ZnO (space group P63mc) doped with 1.2×10²¹ cm⁻³ Ge (2.78% of the Zn sublattice), without spin-orbit coupling, r2SCAN cell size and shape kept as before doping, periodically spaced neutral dopants, local point group 3m | TASK on r2SCAN geometries (remark: the same calculation in HSE06 missed its lab check; another form is close in energy, and other methods may prefer it; the Fermi level is uncertain) | Fermi level above the valence band edge: 3.427 eV | rise of the absorption edge: 1.579 eV
Ti-doped tetragonal Hf0.25Zr0.75O2 (P42/nmc) with 3.12% of the cation sites substituted, cell and ions relaxed to zero stress, single Zr24Hf7TiO64 SQS cell | r2SCAN+rVV10 | density: 7.015 g/cm³ | effective polar phonon frequency: 199 cm-1
clean anatase-TiO2(101) slab, C atom (bonded to H and 2 C; one of 3 alike) of intact adsorbed pyridine, adsorbed at an areal density of 0.86/nm² | r2SCAN on r2SCAN+rVV10 geometries | Bader charge of C (ground state): 0.08 e | Bader charge of C (with the core hole, counting its charge): -1.23 e | adsorbate's gain of Bader electrons with the core hole (which overstates the charge transfer): 0.11 | range of the initial-state C 1s shifts over the like atoms (highest less lowest): 0.35 eV
amorphous 1:1:2 indium-gallium-zinc oxide, Zn atom (bonded to 4 O at 1.89 to 2.02 Å), defect-free, melt-quenched sample 8 | r2SCAN with semicore states (remark: such values missed their lab check; a learned potential made the glass) | quadrupole coupling C_Q of ⁶⁷Zn: 20.8 MHz
gas-phase abstraction pathway from SiH(CH3)3 + CF3 to Si(CH3)3 + CHF3 | transition-state theory with Eckart tunneling on PBE0-D3(BJ)//ωB97X-D3(BJ) | log10 of the rate constant in cm³ molecule⁻¹ s⁻¹ (100 °C, high-pressure limit): -14.2 | log10 of the rate constant in cm³ molecule⁻¹ s⁻¹ (200 °C, high-pressure limit): -14.0 | log10 of the rate constant in cm³ molecule⁻¹ s⁻¹ (300 °C, high-pressure limit): -13.9 | log10 of the rate constant in cm³ molecule⁻¹ s⁻¹ (400 °C, high-pressure limit): -13.8
cubic indium arsenide in F-43m, No. 216, Zn in an interstitial position, charge state +2, free-carrier scattering neglected, defect concentration 1 × 10²⁰ cm⁻³ | r2SCAN + T-matrix and Boltzmann transport (remark: this method missed its lab check on dopants that give free carriers; the defect's scattering is probably a little low; the host's gap nearly or wholly closes in this functional) | mean phonon-defect scattering rate from the force-constant change alone (0.5 THz): 0.022 ns⁻¹ | mean phonon-defect scattering rate from the force-constant change alone (1 THz): 2.1 ns⁻¹ | mean phonon-defect scattering rate from the force-constant change alone (1.5 THz): 48 ns⁻¹ | mean phonon-defect scattering rate from the force-constant change alone (2 THz): 35 ns⁻¹
diamond cubic Si in Fd-3m, Te on Si's site next to Te on Si's site, charge +1, spin 1/2, about C3v symmetry, nucleus: Si with 4 Si at 2.35 to 2.36 Å, 4.49 Å from the atom with the most spin, mean of 3 alike | PBEsol on HSE06 geometries (remark: probably depends on the cell's size; the isotropic part lacks core polarization) | isotropic ²⁹Si hyperfine coupling a: -21.0 MHz | axial ²⁹Si hyperfine coupling b (A∥ = a + 2b): -0.16 MHz
Ta2O5 (amorphous), reaction Ta-O + HBr → Ta-Br + H-O of one molecule with one Ta-O bond, lowest value found among bonds of this type | r2SCAN+rVV10 (remark: this method missed its lab check on reaction energies; a learned potential made the glass; the search is unsure in glasses with a metal; the attacked bond doesn't fully break) | reaction energy (from the free gas and the empty glass, negative if favourable): -0.42 eV